Computed values

rev-vdW-DF2 predicts that MoCl5(ads) → MoCl4(ads) + Cl(ads) on Mo(110) at an O precoverage of 10.7 nm⁻² (in-plane cell area 1.12 nm²) (remark: this method puts whole depositions too far uphill; the layer rearranges into a higher form than its reference, and a lower one may exist; it may split as it lands; a ligand has nearly left the adsorbed molecule; the layer has a lower arrangement that the search missed) has a reaction energy for separately adsorbed reactants and products of -1.71 eV.

HSE06-D3(BJ)//r²SCAN+rVV10 gives the reaction N-H* + Mo(PhEt)2 → N-Mo(PhEt)(PhEt·H)* (Mo(PhEt)2 = bis(ethylbenzene)molybdenum) on amorphous Si3N4 with surface densities of 4.3 NH2 and 4.3 NH per nm² (A = 1.16 nm² per cell) (remark: not checked against measurements; a structure isn't fully relaxed; its edge-sharing tetrahedra may be unusually reactive; one patch of a glass that a learned potential made; the slab has a lower form) an annealed-surface reaction energy, separated reactants to adsorbed products of 0.19 eV.

RPBE//rev-vdW-DF2 predicts that C2H4* dissociation to CH2CH* and H* on the Al/Sc-terminated Al3Sc(111) surface at a preadsorbed N coverage of 13.8 nm⁻² (in-plane cell area 1.16 nm²) (remark: not checked against measurements; the surface itself rearranges; the layer rearranges into a lower form than its reference; the layer rearranges into a higher form than its reference, and a lower one may exist; the layer has a lower arrangement that the search missed; the layer is metastable) has a reaction energy for separately adsorbed reactants and products of -0.26 eV.

RPBE//rev-vdW-DF2 gives the reaction Mo(N(CH3)2)* → Mo* + N(CH3)2* on Si-terminated Mo3Si(110) (remark: this method puts whole depositions too far uphill) a reaction energy for separately adsorbed reactants and products of 0.52 eV.

r²SCAN+rVV10//rev-vdW-DF2 gives Al(C2H5)F* → Al(C2H5)* + F* on the Al-terminated RuAl(100) surface (remark: this method puts whole depositions too far uphill) a reaction energy for separately adsorbed reactants and products of 0.89 eV.

RPBE//rev-vdW-DF2 gives WOF2(ads) → WOF(ads) + F(ads) on the W(110) surface (remark: this method puts whole depositions too far uphill) a reaction energy for separately adsorbed reactants and products of -0.27 eV.

r²SCAN+rVV10 predicts that the etch step (*Si)2CF2 + F2(g) → (*Si)CF3 + *SiF (F2 breaking the C-Si back bond; once the site has reacted with 1 F2; C in place of the reacting Si atom) on (100) silicon with a 2×1 dimer reconstruction and every dimer atom singly F-terminated (simulation cell of 1.18 nm²) (remark: not checked against measurements) has an energy of the product state with respect to the non-interacting reactants of -6.04 eV and a reaction energy at the most favourable site found (product relative to separated reactants) of -6.54 eV.

RPBE//rev-vdW-DF2 predicts that the reaction CH2C(C)CH* + O* → CH2C(C)C* + OH* on Ru(10-15) (remark: not checked against measurements) has a reaction energy for separately adsorbed reactants and products of 0.34 eV.

optB88-vdW//r²SCAN+rVV10 gives the reaction O-[C3H9Si]* + MoO2Cl2 → O-MoO2Cl* + [C3H9Si]Cl at a full inhibitor layer of (dimethylamino)trimethylsilane (bound by SiMe3(NMe2) + H* → SiC3H9* + C2H7N; 3.0 per nm²) on hydroxylated monoclinic ZrO2(-111), with 4.5 bridging OH per nm² (1.33 nm² cell) (remark: not checked against measurements) a reaction energy to the adsorbed products, relative to the separated reactants of -1.09 eV and a net reaction energy with reactants and products at infinite separation of -0.71 eV.

RPBE//r²SCAN+rVV10 gives the reaction SiH4(g) → SiH3* + H* (dissociative adsorption; SiH3 goes to the Al adatom and H to the Al rest atom) at an adatom and the nearest rest atom (bare Al and bare Al) on clean AlN(0001) (2×2) Al-adatom surface (in-plane supercell area of 1.00 nm²) (remark: not checked against measurements; other bonds change too; the product isn't quite the equation's) a ΔE from reactants at infinite separation to product of -0.89 eV.

rev-vdW-DF2 gives the reaction Co(Cp)* → Co(cyclo[CCHCHCHCH])* + H* on Co/Si-terminated CoSi(100) precovered with 13.7 Si per nm² (in-plane cell area 1.17 nm²) (remark: this method puts whole depositions too far uphill; the surface itself rearranges; the layer rearranges into a higher form than its reference, and a lower one may exist) a reaction energy for separately adsorbed reactants and products of -0.22 eV.

optB88-vdW//r²SCAN+rVV10 gives the reaction Si3H8 → SiH(SiH3)2* + H* (opening one of the surface's Si-O bonds) on dried amorphous SiO2, with strained, exposed Si and 1.4 free OH per nm² (1.45 nm² cell) (remark: not checked against measurements; one patch of a glass that a learned potential made; the slab has a lower form) a reaction energy to the adsorbed products, relative to the separated reactants of -1.85 eV.